DFT results

tetragonal Fe₃PtAl₄ (space group #123), neutral Pt-on-Fe antisite (site 2 of 3), 32-atom supercell | v2-sregTM | D(E) averaged from about 0.4 eV below to about 0.4 eV above EF: 0.718 states/eV per atom | spin polarization around the Fermi energy: -19.49 % | maximum site-projected spin moment: 0.875 μ_B
B2CV6 (space group R-3) | DFT (LDA) | D(E) averaged from about 0.4 eV below to about 0.4 eV above EF: 0.806 states/eV per atom
hexagonal manganese(II) selenide (MnSe) (space group #194), (11-20)-oriented surface, t_film = 9.4 Å | DFT (LDA) (remark: not the ground state) | D(E) averaged from about 0.4 eV below to about 0.4 eV above EF: 1.009 states/eV per atom | spin polarization around the Fermi energy: -22.91 % | maximum site-projected spin moment: 3.521 μ_B
BaPt4In (space group F-43m) | rMS-RPBEl (remark: doubtful) | D(E) averaged from about 0.4 eV below to about 0.4 eV above EF: 0.377 states/eV per atom
monoclinic SrCa₂LaIr (space group #10) | r2SCAN+rVV10 | D(E) averaged from about 0.4 eV below to about 0.4 eV above EF: 0.696 states/eV per atom
MnFe2PtNi2 (space group Pm) | DFT-HSE06 | D(E) averaged from about 0.4 eV below to about 0.4 eV above EF: 0.320 states/eV per atom | spin polarization around the Fermi energy: -34.04 % | maximum site-projected spin moment: 3.951 μ_B
cubic Zr₂MoRh (space group #225), neutral Mo-on-Rh antisite, 32-atom supercell | r2SCAN-L (remark: doubtful) | D(E) averaged from about 0.4 eV below to about 0.4 eV above EF: 0.897 states/eV per atom
SiC (space group C2) | DFT-r2SCAN | D(E) averaged from about 0.4 eV below to about 0.4 eV above EF: 0.194 states/eV per atom
tetragonal tungsten hemiboride (W₂B) (space group #140), Mn atom occupying a W lattice site, x_Mn = 25% | WC | D(E) averaged from about 0.4 eV below to about 0.4 eV above EF: 0.590 states/eV per atom | spin polarization around the Fermi energy: -7.64 % | total magnetic moment per cell: 1.388 μ_B | maximum site-projected spin moment: 1.418 μ_B
tetragonal trinickel boride (Ni₃B) (space group #82) | DFT-r2SCAN | D(E) averaged from about 0.4 eV below to about 0.4 eV above EF: 0.829 states/eV per atom
tetragonal TiRh₂Sn (space group #139), neutral vacant Sn site, 32-atom supercell | DFT-r2SCAN (remark: doubtful: the average over energy may be far from the value at the Fermi level itself, and can even change the other way) | D(E) averaged from about 0.4 eV below to about 0.4 eV above EF: 0.413 states/eV per atom
monoclinic Al₂Ga₂Se₃S₂ (space group #8) | DFT-r2SCAN | D(E) averaged from about 0.4 eV below to about 0.4 eV above EF: 0.201 states/eV per atom | ΔE_mix vs. C2/m Al₄Se₃S₂ and C2/m Ga₄Se₃S₂: -41.90 meV/atom